Simulation summary

formula & space group & system & functional & remark & result \\
\hline
InGaPAs & P3m1 & -1.6% equibiaxial strain in (0001) & MACE-MPA-0 (machine-learned potential) & - & strain energy E$_{s}$ 5.108 meV/atom; mean in-plane stress σ$_{∥}$ (positive = tensile) -2.065 GPa \\
hexagonal-diamond Ge & P63/mmc & -0.75% biaxial strain in the (0001) plane & DFT-PBEsol & - & strain energy E$_{s}$ 1.364 meV/atom; mean in-plane stress σ$_{∥}$ (positive = tensile) -1.314 GPa \\
Hf4WC5 & R-3m & +1.6% uniaxial strain along [0001] & PET-MAD-S 1.6 (machine-learned potential) & - & strain energy E$_{s}$ 3.376 meV/atom; σ$_{uniaxial}$ (tensile > 0) 5.725 GPa \\
Hf3ZrO8 & P-4m2 & +0.75% biaxial strain in the (100) plane & PET-OMat-S (machine-learned potential) & - & strain energy E$_{s}$ 1.020 meV/atom; mean in-plane stress σ$_{∥}$ (positive = tensile) 1.891 GPa \\
Na$_{2}$TaNbO$_{6}$ & P4/mmm & (001) in-plane biaxial strain of -3%, no out-of-plane cell relaxation & PET-OMat-S (machine-learned potential) & - & strain energy E$_{s}$ 38.28 meV/atom; mean in-plane stress σ$_{∥}$ (positive = tensile) -17.42 GPa \\
CdZn$_{2}$O$_{3}$ & Cm & (001) in-plane biaxial strain of +3.6%, no out-of-plane cell relaxation & DFT-PBEsol & - & strain energy E$_{s}$ 26.30 meV/atom; mean in-plane stress σ$_{∥}$ (positive = tensile) 8.498 GPa \\
Hf$_{5}$Zr$_{2}$N$_{7}$ & C2/m & -1% equibiaxial strain in (010) & PET-OMAD-S (machine-learned potential) & - & strain energy E$_{s}$ 3.741 meV/atom; mean in-plane stress σ$_{∥}$ (positive = tensile) -5.200 GPa \\
MgZn$_{3}$Te$_{4}$ & Amm2 & (001) in-plane biaxial strain of +1.5%, no out-of-plane cell relaxation & PET-OMat-S (machine-learned potential) & - & strain energy E$_{s}$ 3.707 meV/atom; mean in-plane stress σ$_{∥}$ (positive = tensile) 1.232 GPa \\
ZnBi$_{2}$Te$_{4}$ & - & 2D slab, strained +3.6% along both in-plane axes & DFT-PBE & - & strain energy E$_{s}$ 15.50 meV/atom; avg. in-plane σ$_{2D}$ (tension > 0) 2.784 N/m \\
FeNi2Ge & P4/mmm & +2% biaxial strain in the (001) plane & DFT (r2SCAN) & not the ground state; doubtful & strain energy E$_{s}$ 6.459 meV/atom; mean in-plane stress σ$_{∥}$ (positive = tensile) 4.346 GPa \\
SiO$_{2}$ & C222$_{1}$ & [001] axis strained by +3%, remaining dimensions unchanged & DFT-PBEsol & - & strain energy E$_{s}$ 2.142 meV/atom; σ$_{uniaxial}$ (tensile > 0) 1.611 GPa \\
ScGaP$_{2}$O$_{8}$ & P$\bar{4}$ & (001) in-plane biaxial strain of +2%, no out-of-plane cell relaxation & DFT (r2SCAN) & - & strain energy E$_{s}$ 1.371 meV/atom; mean in-plane stress σ$_{∥}$ (positive = tensile) 0.634 GPa \\